{"compound": "UI2Br2", "space_group": "C2/c, no. 15", "method": "r2SCAN+rVV10", "magnetisation [T]": 0.12}
{"compound": "Sr2CaPbS4", "space_group": "P2/m", "method": "r2SCAN+rVV10", "nearest neighbours (Ca–S) [Å]": 2.90, "nearest neighbours (Sr–S) [Å]": 2.95, "nearest neighbours (Pb–S) [Å]": 2.97}
{"compound": "LiH2I", "space_group": "Cmcm", "method": "r2SCAN+rVV10", "formation energy [eV/atom]": -0.66}
{"compound": "CaMg3Pt2", "space_group": "C2/m, no. 12", "method": "DFT (r2SCAN)", "volume [Å³/atom]": 20.6}
{"compound": "SrMoMnP2", "space_group": "I-4m2, no. 119", "method": "DFT (r2SCAN)", "interband ε2 (0.5 eV)": 20, "interband ε2 (0.75 eV)": 24, "interband ε2 (1 eV)": 24, "interband ε2 (1.25 eV)": 14, "interband ε2 (1.5 eV)": 12, "interband ε2 (2 eV)": 14}
{"compound": "BaAs3", "space_group": "C2/m", "method": "r2SCAN+rVV10", "shear modulus [GPa]": 25.6, "Young's modulus [GPa]": 64.0, "Poisson ratio": 0.25, "density [g/cm³]": 5.48, "hydrostatic bulk modulus [GPa]": 42.3, "universal anisotropy index": 0.23}
{"compound": "SrScNpO6", "space_group": "P-31c, no. 163", "method": "DFT (r2SCAN)", "energy above hull [meV/atom]": 73, "cohesive energy [eV/atom]": 6.21, "density [g/cm³]": 5.61, "formation energy with spin-orbit coupling [eV/atom]": -3.230}
{"compound": "Ir2VAl", "space_group": "P4/mmm, no. 123", "method": "DFT (r2SCAN)", "sizes of spin moments (with spin-orbit coupling, V) [μB]": 0.75}
{"compound": "C12H22CdCl2N4S2", "space_group": "P-1, no. 2", "method": "r2SCAN+rVV10 shifted to the HSE06 gap", "refractive index at 589 nm (at 5° from c)": 1.65, "refractive index at 589 nm (at 32° from b)": 1.67, "refractive index at 589 nm (at 28° from a)": 1.92}
{"compound": "NaAg3Cl6", "space_group": "Cmmm, no. 65", "method": "hybrid DFT (HSE06)", "calculated band gap [eV]": 0.00}
{"compound": "Ag3Ga6Al", "space_group": "P-3m1", "method": "DFT (r2SCAN)", "reflectance (450 nm) [%]": 82, "reflectance (550 nm) [%]": 81, "reflectance (633 nm) [%]": 82, "reflectance (650 nm) [%]": 82}
{"compound": "NbRhIrIn", "space_group": "I-4m2", "method": "DFT (r2SCAN)", "volume [Å³/atom]": 16.1}